antifluorite dimagnesium stannide [Fm-3m, No. 225], (111) surface, 15.6 Å thick by optB88-vdW -> calculated Eg 0.15 eV; vs experiment: bulk Mg2Sn (Fm-3m): band gap 0.33 eV (0 K, indirect)
KCu4Se3 [P4/mmm, No. 123], neutral nitrogen in an interstitial position (N_{i}), 32-atom simulation cell, with respect to the elemental phases by PET-OMAD-S (machine-learned potential) -> ΔEf 1.82 eV